Computed values

| crystal | system | theory | remark | stable charge state q at E_F = E_V (4H-SiC) [e] | stable charge state for E_F at the 4H-SiC conduction band minimum [e] |
|---|---|---|---|---|---|
| a Si dangling bond (backed by three C) with added SH near the interface of SiO2 on the polar faces of 4H-SiC | 0.8 Å into the 4H-SiC from interface 1, the Si face, (0001), of 4H-SiC against SiO2 | hybrid DFT (HSE06) | one site in one model; shallow levels aren't counted; a lower structure may be missing; the passivant also bonds to other atoms | 1 | 0.00 |